Simulation summary

compound; symmetry; theory; remark; result
La2Cu4AlSi3; P-4m2; r2SCAN meta-GGA; -; "elastic tensor component C11 198 GPa; elastic tensor component C12 44.1 GPa; elastic tensor component C13 82.4 GPa; elastic tensor component C33 157 GPa; elastic tensor component C44 86.6 GPa; elastic tensor component C66 61.0 GPa"
scheelite-type NaErW2O8; I-4; r2SCAN shifted to the HSE06 gap; 4f levels left out; "threshold energy for direct absorption of 1 per micrometer 5.41 eV; calculated absorption onset energy minus bandgap 0.06 eV; threshold energy for direct absorption of 10 per micrometer 5.81 eV; optical absorption coefficient for vertical transitions at a wavelength of 589 nm 0.00 per μm; maximum theoretical PV efficiency for a 0.5-micrometer-thick absorber (direct absorption only) 0.0 %"
AuHfN; Pmmn; r2SCAN meta-GGA; -; "elastic tensor component C44 27.1 GPa; elastic tensor component C55 28.8 GPa; elastic tensor component C66 161 GPa"
CeIr2B2; Fddd; r2SCAN meta-GGA; -; "400–700 nm absorption cross section per volume of a sphere in water in the small-particle limit 11 μm²/μm³; 700–1350 nm absorption cross section per volume of a sphere in water in the small-particle limit 7.8 μm²/μm³"
Sr3Pd4Al4; Immm; r2SCAN meta-GGA; -; "elastic tensor component C11 124 GPa; elastic tensor component C12 71.6 GPa; elastic tensor component C13 45.5 GPa; elastic tensor component C22 108 GPa; elastic tensor component C23 39.7 GPa; elastic tensor component C33 129 GPa"
ScNiIrZn; Pmmm; r2SCAN meta-GGA; -; "average partial charge on scandium by Bader partitioning 1.57 e; average partial charge on nickel by Bader partitioning -0.42 e; average partial charge on iridium by Bader partitioning -1.30 e; average partial charge on zinc by Bader partitioning 0.16 e"
C7H3NO5W; P21/c; r2SCAN+rVV10; -; "zz component of the W electric-field-gradient tensor in its principal axis system 16.4 ×10²¹ V/m²; W quadrupolar asymmetry parameter η_Q 0.08; zz component of the N electric-field-gradient tensor in its principal axis system -4.50 ×10²¹ V/m²; N quadrupolar asymmetry parameter η_Q 0.03; modulus of the nitrogen nuclear quadrupole coupling e²Qq/h 2.22 MHz; maximum nitrogen nuclear quadrupole resonance (NQR) frequency 1.69 MHz"
Dy3Pt2Ga9; Immm; r2SCAN meta-GGA; -; DOS at the Fermi level 0.27 per eV per atom
Ca4PtAgAu2; R-3m; r2SCAN meta-GGA; -; "hyperbolic window width 0.00 eV; mean interband ε″ (800–2500 nm) 9.7"
CaLaZn3; Cmcm; r2SCAN meta-GGA; -; "average partial charge on calcium by Bader partitioning 1.30 e; average partial charge on lanthanum by Bader partitioning 1.38 e; average partial charge on zinc by Bader partitioning -0.89 e"
C9H11FN2O5; P21; r2SCAN with spin–orbit coupling; -; "valence-band spin splitting Δ_v 0.00 meV; conduction band spin-splitting energy 0.00 meV"
SnWF6; C2/c; r2SCAN+U; -; "average Bader volume of Sn 22.3 Å³; average Bader volume of W 11.3 Å³; average Bader volume of F 15.3 Å³"